monoclinic Sr2Mn(BO3)2 in No. 12 / r2SCAN+U / mean field temperature 19 K / Curie Weiss temperature -25 K